First-principles data

amorphous In-Ga-Zn oxide (In:Ga:Zn = 1:1:2), O atom (bonded to 1 In and 2 Ga; 3.20 Å from the defect) at an O vacancy (charge 0; the missing O was bonded to 1 In, 1 Ga and 2 Zn; nearest metals Zn at 1.8 Å, Ga at 2.1 Å, In at 2.5 Å, Zn at 2.6 Å and Zn at 2.9 Å) / HSE06 on r2SCAN geometries (remark: such values missed their lab check; a learned potential made the glass) / ¹⁷O quadrupole coupling constant (C_Q): 4.67 MHz